DFT results

1. In1 Mg2 in Pnma: r2SCAN meta-GGA plasma frequency ω_p 6.56 eV, rms band velocity at the Fermi level 10.1 ×10⁵ m/s, product of resistivity and mean free path 12.3 ×10⁻¹⁶ Ω m², smallest intraband plasma frequency 6.31 eV, maximum plasma frequency 7.00 eV, product of bulk resistivity and mean free path (ρ_0λ) along the optimal axis 10.8 ×10⁻¹⁶ Ω m²
2. carbon dioxide in Pa-3: r2SCAN+rVV10 energy separation between the two highest valence bands 0.00 eV